Simulation summary

When the step along [1-11] on the (110) surface of Mo (Im-3m) (unreconstructed, one layer high) is calculated with r2SCAN+rVV10 on rescaled PBEsol geometries (remark: not checked against measurements; not resolved from the numerical error), the A in the step energy per length β(w) = β0 + A/w² (w = terrace width) is -137 meV Å.
When the step along [1-10] on the (110) surface of Cu (Fm-3m) (unreconstructed, one layer high) is calculated with RPBE on rescaled PBEsol geometries (remark: not checked against measurements; not converged with the slab's thickness or the k-mesh; not resolved from the numerical error), the A in the step energy per length β(w) = β0 + A/w² (w = terrace width) is 84 meV Å.
When the step edge parallel to [010] between (100) terraces of NTi (No. 225) (unreconstructed, monatomic height) is calculated with DFT-PBEsol (remark: not checked against measurements; fitted to a few narrow terraces), the A in the step energy per length β(w) = β0 + A/w² (w = terrace width) is 852 meV Å.
We ran r2SCAN+rVV10 on rescaled PBEsol geometries on the step (edge ∥ [010]) on the (100) surface (Al termination) of AlNi (No. 221) (unreconstructed, monatomic height) (remark: not checked against measurements; not converged with the slab's thickness or the k-mesh; fitted to a few narrow terraces) and found that its A in the step energy per length β(w) = β0 + A/w² (w = terrace width) is 772 meV Å.
When the step edge parallel to [1-11] between (110) terraces of W (No. 229) (unreconstructed, monatomic height) is calculated with r2SCAN+rVV10 on rescaled PBEsol geometries (remark: not checked against measurements; not resolved from the numerical error), the A in the step energy per length β(w) = β0 + A/w² (w = terrace width) is 47 meV Å.
We ran LDA on rescaled PBEsol geometries on the A step (close-packed, with a square microfacet) on the (111) surface of Ir (Fm-3m) (unreconstructed, one layer high) (remark: not checked against measurements; not resolved from the numerical error) and found that its A in the step energy per length β(w) = β0 + A/w² (w = terrace width) is 266 meV Å.
When the densely packed, square-faceted A step on the (111) facet of Al (No. 225) (unreconstructed, monatomic height) is calculated with RPBE on rescaled PBEsol geometries (remark: not checked against measurements; not converged with the slab's thickness or the k-mesh; not resolved from the numerical error), the A in the step energy per length β(w) = β0 + A/w² (w = terrace width) is 183 meV Å.